gas-phase ligand-exchange reaction RuF5 + Al(CH3)3 → Ru(CH3)F4 + Al(CH3)2F / ωB97M-V//ωB97X-D3(BJ) (remark: not checked against measurements) / ΔH_r(T = 298 K) -300.5 kJ mol⁻¹ / ΔG of reaction at 100 °C and 1 bar -305.0 kJ mol⁻¹ / ΔG of reaction at 200 °C and 1 bar -306.1 kJ mol⁻¹ / ΔG of reaction at 300 °C and 1 bar -307.2 kJ mol⁻¹ / ΔG of reaction at 400 °C and 1 bar -308.2 kJ mol⁻¹